Compound  Symmetry  Case  Functional  Calculated band gap [eV]
rock-salt MgS  Fm-3m  +2% uniaxial strain along [001]  HSE06@PBE  3.76